First-principles data

1. Co$_2$Pd [I4/mmm]: r2SCAN meta-GGA real part of the dielectric constant at a wavelength of 633 nm -21, dielectric loss factor ε″ at 633 nm wavelength 25
2. Ta$_2$VRu [Fm$\bar{3}$m]: r2SCAN meta-GGA heat of formation -0.32 eV/atom
3. Li2Al2SeS3 [C2]: r2SCAN meta-GGA hole mass 17° off the a-axis 0.98 mₑ, hole effective mass along [010] 4.4 mₑ, m$_h$ at 17° to the (001) plane normal 4.6 mₑ
4. PtAuF$_6$ [P$\bar{1}$]: r2SCAN meta-GGA average electron effective mass 13.00 mₑ
5. Ni$_2$Te$_3$ [R$\bar{3}$c]: r2SCAN meta-GGA plasma frequency 4.06 eV, root-mean-square Fermi velocity 4.87 ×10⁵ m/s, interconnect figure of merit ρλ 15.7 ×10⁻¹⁶ Ω m², lowest plasma frequency ω$_p$ 3.88 eV, ω$_p$,max 4.39 eV, ρλ product along the best axis 14.5 ×10⁻¹⁶ Ω m²
6. Rb$_3$YSc$_2$Se$_6$ [C2/m]: r²SCAN+rVV10 shifted to the HSE06 gap calculated absorption onset energy minus bandgap 0.75 eV, direct optical absorption onset E$_{onset}$ at 10 μm⁻¹ 3.30 eV, direct contribution to the absorption coefficient at 589 nm 0.00 per μm, ideal solar cell efficiency η (thickness L = 0.5 μm, direct absorption) 2.1 %
7. BaSr$_2$Au$_8$Sn$_3$ [C2/m]: r2SCAN meta-GGA principal EFG component V$_{zz}$ at the Ba site -5.08 ×10²¹ V/m², EFG asymmetry parameter η at the Ba site 0.65, absolute value of the nuclear quadrupole coupling constant of barium 29.0 MHz, highest pure quadrupole resonance frequency of barium 15.5 MHz, principal EFG component V$_{zz}$ at the Sr site 1.29 ×10²¹ V/m², EFG asymmetry parameter η at the Sr site 0.36
8. ZrFe5 [P6/mmm]: r2SCAN meta-GGA g(E$_F$) 0.51 per eV per atom